Calculated properties

Formula & Space group & Method & Calculated energy gap [eV] \\
\hline
hexagonal TaNi₅ & #189 & optB86b-vdW & 0.00 \\